r2SCAN run on orthorhombic ScPtZn2 [Pmmn], (021) face, outermost layer PtZn, subsurface ScZn finished: isotropic surface stress f (tensile positive) = 1.0 N/m
r2SCAN run on tetragonal ZrTiAs [I4/mmm], (001) face, outermost layer Zr, subsurface As finished: isotropic surface stress f (tensile positive) = -2.7 N/m
r2SCAN run on rhombohedral Hf5CN4 [R-3m], (10-110) face, outermost layer Hf5CN4, subsurface Hf5CN4 finished: isotropic surface stress f (tensile positive) = 4.1 N/m
r²SCAN+rVV10 run on monoclinic In2Te2Se [Cc], (010) face, outermost layer TeSe, subsurface In finished: isotropic surface stress f (tensile positive) = 0.0 N/m
r2SCAN run on tetragonal BaCuSeF [P4/nmm], (101) face, outermost layer Se, subsurface CuF finished: isotropic surface stress f (tensile positive) = 0.7 N/m
r2SCAN run on Y3Si [Pnma], (010) surface, ending in Y over YSi finished: isotropic surface stress f (tensile positive) = 1.5 N/m
r2SCAN run on monoclinic ScPd2Zn2 [C2/m], (100) face, outermost layer half a plane of Sc, subsurface Pd finished: isotropic surface stress f (tensile positive) = 0.9 N/m
r2SCAN run on rhombohedral IrO3 [R-3c], (11-20) face, outermost layer 3 O, subsurface 2 Ir finished: isotropic surface stress f (tensile positive) = -1.7 N/m
r2SCAN run on orthorhombic Ti2Pd3 [Cmcm], (110) face, outermost layer Pd, subsurface Ti finished: isotropic surface stress f (tensile positive) = 0.8 N/m
r²SCAN+rVV10 run on monoclinic Ba2SiTe2S2 [P2_1/m], (10-4) face, outermost layer Ba0.5Te0.5 (out of Ba2SiTe2S2), subsurface half a plane of Ba2SiTe2S2, Ba1.5SiTe1.5S2 (out of Ba2SiTe2S2) and Ba2SiTe2S2 finished: isotropic surface stress f (tensile positive) = 0.2 N/m
r2SCAN run on monoclinic AuAl [P2_1/m], (100) face, outermost layer Al, subsurface Au finished: isotropic surface stress f (tensile positive) = 0.4 N/m
r2SCAN run on hexagonal BaTaS3 [P6_3/mmc], (10-10) face, outermost layer BaS, subsurface 2 S finished: isotropic surface stress f (tensile positive) = -0.1 N/m